Simulation summary

## perovskite BaSnO3, (111) film at +2% biaxial strain, space group R-3c
LDA results
remark: not checked against measurements; functionals give different space groups
strain energy relative to the stress-free cell: 50.8 meV per formula unit
mean in-plane stress (positive if tensile): 5.9 GPa

## BaTiO3 perovskite, P4mm phase, (001) film, biaxial strain of -2%
r2SCAN+rVV10 results
remark: not checked against measurements
strain energy relative to the stress-free cell: 20.7 meV per formula unit
mean in-plane stress (positive if tensile): -3.3 GPa

## SrTiO3 perovskite, (110) epitaxial film at a biaxial misfit strain of -0.5%, P1 phase
PBEsol results
remark: not checked against measurements; its symmetry isn't settled
strain energy relative to the stress-free cell: 1.9 meV per formula unit
mean in-plane stress (positive if tensile): -1.2 GPa

## rutile TiO2 codoped with 1 Al_Ti and 1 F_O per 8 f.u., lowest-energy configuration found, (110) film coherently strained to MoO2, space group P1
r2SCAN+rVV10 results
remark: not checked against measurements
strain energy relative to the stress-free cell: 173.9 meV per formula unit
mean in-plane stress (positive if tensile): -5.7 GPa
strain imposed on the film's plane through the basal lattice constant (positive if tensile): 6.07 %
strain imposed on the film's plane through lattice constant c (positive if tensile): -5.52 %

## rutile-structured TiO2, (101) epitaxial film at a biaxial misfit strain of +2%, P1 phase
r2SCAN+rVV10 results
remark: not checked against measurements; its symmetry isn't settled
strain energy relative to the stress-free cell: 28.1 meV per formula unit
mean in-plane stress (positive if tensile): 6.6 GPa

## rutile-structured TiO2, (110) film strained 50% of the way to the lattice of RhO2, space group Cmm2
LDA results
remark: not checked against measurements; its symmetry isn't settled
strain energy relative to the stress-free cell: 22.8 meV per formula unit
mean in-plane stress (positive if tensile): 2.8 GPa
strain imposed on the film's plane through the basal lattice constant (positive if tensile): -1.35 %
strain imposed on the film's plane through lattice constant c (positive if tensile): 2.43 %

## TiO2:Al (rutile, 2 Al_Ti + 1 V_O in 16 f.u.), most stable configuration found, (101)-oriented film, -1% in-plane biaxial strain, P1 symmetry
PBEsol results
remark: not checked against measurements; the rutile cell can't hold a distortion that may lower it; for one orientation of the dopants
strain energy relative to the stress-free cell: 6.3 meV per formula unit
mean in-plane stress (positive if tensile): -3.3 GPa

## KTaO3 perovskite, P4mm phase, (001) film, biaxial strain of -2%
LDA results
remark: not checked against measurements
strain energy relative to the stress-free cell: 84.2 meV per formula unit
mean in-plane stress (positive if tensile): -10.5 GPa

## Ruddlesden-Popper Sr3Ti2O7, (001) film clamped to the lattice of LaNiO3, space group Ccce
LDA results
remark: not checked against measurements
strain energy relative to the stress-free cell: 167.6 meV per formula unit
mean in-plane stress (positive if tensile): -7.0 GPa
imposed biaxial strain (positive if tensile): -2.36 %

## Hf-alloyed anatase TiO2 with 1 Hf on the Ti sublattice per 8 formula units, P-42m phase, (001) film, biaxial strain of 0%
LDA results
remark: not checked against measurements
strain energy relative to the stress-free cell: 0.0 meV per formula unit
mean in-plane stress (positive if tensile): 0.0 GPa

## CaHfO3 perovskite, P-1 phase, (110) film, biaxial strain of 0%
r2SCAN+rVV10 results
remark: not checked against measurements
strain energy relative to the stress-free cell: 9.7 meV per formula unit
mean in-plane stress (positive if tensile): -0.3 GPa

## perovskite SrTiO3 with 1 Sr replaced by La and 1 Ti by Al in a supercell of 4 formula units, most stable configuration found, (001)-oriented film, +3% in-plane biaxial strain, P1 symmetry
r2SCAN+rVV10 results
remark: not checked against measurements; for one orientation of the dopants
strain energy relative to the stress-free cell: 108.9 meV per formula unit
mean in-plane stress (positive if tensile): 8.3 GPa

## rutile TiO2 with 2 Al for Ti and 1 O vacancy in 8 formula units, lowest arrangement found, (100) film at -1% biaxial strain, space group P1
r2SCAN+rVV10 results
remark: not checked against measurements
strain energy relative to the stress-free cell: 5.6 meV per formula unit
mean in-plane stress (positive if tensile): -3.0 GPa

## rutile TiO2 with 1 Mg for Ti and 1 O vacancy in 8 formula units, lowest arrangement found, (110) film clamped to the lattice of IrO2, space group Cm
PBEsol results
remark: not checked against measurements; for one orientation of the dopants; its symmetry isn't settled
strain energy relative to the stress-free cell: 90.5 meV per formula unit
mean in-plane stress (positive if tensile): 2.4 GPa
strain imposed on the film's plane through the basal lattice constant (positive if tensile): -2.97 %
strain imposed on the film's plane through lattice constant c (positive if tensile): 6.09 %

## SrZrO3 perovskite, (001) epilayer, +3% equibiaxial strain, Pnma
r2SCAN+rVV10 results
remark: not checked against measurements
strain energy relative to the stress-free cell: 117.7 meV per formula unit
mean in-plane stress (positive if tensile): 9.0 GPa

## perovskite BaZrO3, (001) film at +1% biaxial strain, space group Fmmm
LDA results
remark: not checked against measurements; its symmetry isn't settled
strain energy relative to the stress-free cell: 14.1 meV per formula unit
mean in-plane stress (positive if tensile): 3.3 GPa